Calculated properties

Au3PS4 (space group P-43m) was studied in hybrid DFT (HSE06) (remark: without LO-TO splitting), where its highest Γ-point phonon frequency equals 462 cm-1.

MoNiGe2 (space group P4mm) (cell parameters taken from MoNiCu2) was studied in hybrid DFT (HSE06), where its average vF equals 4.963 10⁵ m/s.

Within DFT (r2SCAN), Ti4NbMo3N4 (space group I4mm) is found to have an E_f of -1.2 eV atom⁻¹.

Within DFT (r2SCAN), In5BAs2Sb4 (space group P3m1) is found to have a volume of 31 Å³ per atom.

Heusler Co2MnGa (space group Fm-3m) (-2% biaxial strain in the (111) plane) was studied in WC, where its density of states within about 0.2 eV of the Fermi energy equals 0.539 states/eV per atom, its average vF equals 1.924 10⁵ m/s, its spin polarisation in the vicinity of the Fermi level equals 78.43 % and its highest spin moment of any atom equals 2.573 Bohr magnetons. In the lab, unstrained Co2MnGa (L21, Fm-3m) shows an ordered moment of 3 μB (for Mn).

Within hybrid DFT (HSE06), RbAg2H2F (space group I4/mmm) (remark: doubtful) is found to have an electron effective mass of 0.53 m_e.

Within DFT-PBEsol, V5Pd (space group Cmmm) (at 4.5 GPa) (remark: without LO-TO splitting) is found to have a highest Γ-point phonon frequency of 301 cm-1.

Within vdW-DF3-opt2, Rb2AuBr (space group Fm-3m) (cell parameters taken from Cs2AuBr) (remark: without LO-TO splitting) is found to have a highest Γ-point phonon frequency of 64 cm-1.